First-principles data

compound, case, method, bond length from Ga to the ligand's O [Å], shortest bond length from Ga to water [Å], longest bond length from Ga to water [Å]
[Ga(HO2)2(H2O)4]+ in aqueous media, "octahedral, singlet, ligand bound by 2 O, protonated at O ×2; ligand, in any protonation state: peroxide", B3LYP-D4/C-PCM with no outer waters, 1.916, 2.064, 2.076
aqueous-phase [Ga(HO2)(H2O)5]2+, "octahedral, singlet, ligand bound by 1 O, protonated at O; ligand, in any protonation state: peroxide", B3LYP-D4/C-PCM with no outer waters, 1.905, 2.016, 2.053